formula; space group; case; method; remark; result; measured
monoclinic AsOF; P21/c, #14; substitutional phosphorus impurity at the oxygen site, 12.5% P substitution; DFT (LDA); -; "net spin magnetic moment per cell 1 Bohr magnetons; maximum local spin moment 0.299 Bohr magnetons"; -
PdCu4; C2/m; -; HSE12; -; density of states within about 0.4 eV of the Fermi energy 0.220 states/eV per atom; -
Ba2In2O5; Ima2; Zn substituting for In (6-fold site), 1 in 8; hybrid DFT (HSE06); doubtful; "net spin magnetic moment per cell 0.500 Bohr magnetons; maximum local spin moment 0.114 Bohr magnetons"; -
monoclinic In4Ga2P5As; Cm, #8; neutral phosphorus vacancy (site 5 of 5), 36-atom host supercell, chemical potentials taken from the elemental phases; hybrid DFT (HSE06); doubtful: it includes the strain energy of another functional's geometry; formation energy 3.2 eV; -
rhombohedral MnV2ZrO6 (manganese vanadium zirconium oxide); R3, #146; neutral hydrogen interstitial, 40-atom host supercell, chemical potentials taken from the elemental phases; DFT-PBEsol; -; formation energy 1.2 eV; -
NbW4AlN6; P3m1; -; hybrid DFT (HSE06); -; formation energy -0.3 eV per atom; -
BaSrAl4O8; Imm2; neutral O vacancy (site 1 of 3), 28-atom cell, from the pure elements; hybrid DFT (HSE06); doubtful: it includes the strain energy of another functional's geometry; formation energy 6.3 eV; -
monoclinic BaPdO3 (barium palladium oxide); C2/m, #12; (010)-oriented surface, d_slab = 5.6 Å; r²SCAN+D3(BJ); -; specific surface energy 0.9 J/m²; -
rhombohedral Sc2GeSe4; R3m, #160; substitutional arsenic impurity at the selenium site (site 1 of 4), 1/16 substitution; PET-OMAD-S (machine-learned potential); doubtful: it includes the strain energy of another functional's geometry; ΔE_sub 1.0 eV; -
CuF3; P6322; Cd substituting for Cu, 1 in 6; PBEsol+U; doubtful: a missing or small moment may come from starting with too little spin, or none; "net spin magnetic moment per cell 0.000 Bohr magnetons; maximum local spin moment 0.000 Bohr magnetons"; -
orthorhombic calcium zirconium oxide; -; -; DFT-PBEsol; -; "hole effective mass (harmonic mean over directions) 0.844 m_0; median photon energy hν for optical transitions 7.907 eV"; -
CaIrP (calcium iridium phosphide); -; (100)-oriented slab, thickness ≈ 8 Å, indices referred to the ordered cell; MS0; -; density of states within about 0.2 eV of the Fermi energy 0.426 states/eV per atom; -
(010)-oriented orthorhombic intermetallic Ba2SrAg surface; Pnma, #62; d_slab = 11.1 Å; BLYP; -; vacuum work function 0.3 eV; -
(10-10)-oriented hexagonal intermetallic CrIr2 surface; P-62m, #189; d_slab = 12.4 Å; BLYP; -; computed bandgap 0.0 eV; -
chalcopyrite-type zinc tin diphosphide; -; substitutional tungsten impurity at the tin site, 1/8 substitution; MACE-MPA-0 (machine-learned potential); -; ΔE_sub 1.3 eV; -
monoclinic HfTaS2Se2; Cm, #8; atomically thin sheet, 2 layers thick; HSEsol; -; computed bandgap 0.0 eV; -
Sc5Ni4Zn; P4/mmm; (110) surface, 8.9 Å film; hybrid DFT (HSE06); doubtful: it includes the strain energy of another functional's geometry; specific surface energy 1.3 J/m²; -
hexagonal ordered Hf2Se0.5S0.5; P-6m2, #187; substitutional zirconium impurity at the hafnium site (3-fold site), 1/16 substitution; MS1; -; ΔE_sub -0.1 eV; -
monoclinic intermetallic Ru3Co3Ni2Al4; P2/m, #10; -; DFT (r2SCAN); -; "density of states within about 0.4 eV of the Fermi energy 0.833 states/eV per atom; spin polarisation in the vicinity of the Fermi level -19.15 %; maximum local spin moment 1.478 Bohr magnetons"; -
γ′-GaSe; R-3m; sheet, 1 layer; rev-vdW-DF2; -; ionization potential (IP) 6.0 eV; GaSe (phase not stated): ionisation energy = 5.4 eV
(001)-oriented monoclinic intermetallic CeRuSn surface; C2/m, #12; d_slab = 14.4 Å; hybrid DFT (HSE06); doubtful: it includes the strain energy of another functional's geometry; specific surface energy 1.2 J/m²; -
tetragonal NbRu3Ge2 (niobium ruthenium germanide); P4/mmm, #123; (110)-oriented surface, d_slab = 10.6 Å; hybrid DFT (HSE06); -; density of states within about 0.2 eV of the Fermi energy 0.266 states/eV per atom; -
SrPb3O4; Pm-3m; -; DFT-PBEsol; -; mean atomic volume 17 Å3/atom; -
tetragonal intermetallic YZn2Al2; I4/mmm, #139; substitutional indium impurity at the aluminum site, 1/10 substitution; DFT (r2SCAN); -; ΔE_sub 0.3 eV; -